DFT results

compound; space group; method; remark; result
vacancy-ordered double perovskite Cs2TeI6; -; LDA (VWN); -; computed Eg^dir 1.465 eV
Hf6CN5; C2/m, monoclinic; r2SCAN meta-GGA; -; volume 11.6 Å³ per atom
barium hafnium tin oxide (Ba3HfSn2O9); P4/mmm, tetragonal; MACE-MPA-0 (machine-learned potential); without LO-TO splitting; highest optical phonon frequency at Γ 667 1/cm
Ni2SSe; R-3m; GGA-PBEsol; -; "mass density 6.981 g/cm³; avg. NN distance rNN 2.339 Å; a-axis lattice constant 3.403 Å; cell length c 16.25 Å; average nearest-neighbor distance at the 6-coordinate Ni site 2.391 Å"